YOF (R-3m), He migration by the interstitial mechanism, rhombohedral, charge 0 by DFT (r2SCAN) => (0 0 1) in-plane migration barrier 1.81 eV, upper bound for the barrier height of long-range 3-D migration 1.92 eV
Ca₆Au₅ (Immm), neutral Au vacancy, 4i, frac. coords. 0 0 0.17, μ_Au at the Au-rich limit by DFT (r2SCAN) => defect formation energy (no ionic relaxation) 1.50 eV